Calculated properties

DFT (r2SCAN) predicts that ZnGa6Sn2 in C2/m has a zinc electric field gradient (V<sub>zz</sub>) of 1.28 ×10²¹ V/m², an EFG asymmetry (Zn) of 0.55, a magnitude of e²qQ/h at the Zn site of 3.77 MHz, a highest zero-field quadrupole resonance frequency of the Zn nuclei of 1.07 MHz, a tin electric field gradient (V<sub>zz</sub>) of -4.36 ×10²¹ V/m² and an EFG asymmetry (Sn) of 0.10.
DFT (r2SCAN) gives HfZr<sub>2</sub>Pd<sub>4</sub>As<sub>4</sub> in Pm, no. 6 a DOS(E<sub>F</sub>) (with SOC) of 0.10 per eV per atom.